{"compound": "NiPdSe", "space_group": "Pnma, no. 62", "method": "r²SCAN", "g(E_F) [per eV per atom]": 0.56}
{"compound": "ScRhSn4", "space_group": "I4/mcm, no. 140", "method": "r²SCAN", "g(E_F) [per eV per atom]": 0.36}
{"compound": "Ce3Ni13B2", "space_group": "P6/mmm, no. 191", "method": "r²SCAN", "g(E_F) [per eV per atom]": 0.89}
{"compound": "NaNiMnTe3", "space_group": "P2_1/m, no. 11", "method": "r²SCAN", "g(E_F) [per eV per atom]": 0.42}
{"compound": "MgZrP", "space_group": "P4/nmm, no. 129", "method": "r²SCAN", "g(E_F) [per eV per atom]": 0.17}
{"compound": "Ta2Te", "space_group": "C2/m, no. 12", "method": "r²SCAN", "g(E_F) [per eV per atom]": 0.42}
{"compound": "Y10IrSb5", "space_group": "Pmc21", "method": "r2SCAN+rVV10", "g(E_F) [per eV per atom]": 0.61}
{"compound": "Mg3Cu4Al7", "space_group": "C2/m, no. 12", "method": "r²SCAN", "g(E_F) [per eV per atom]": 0.26}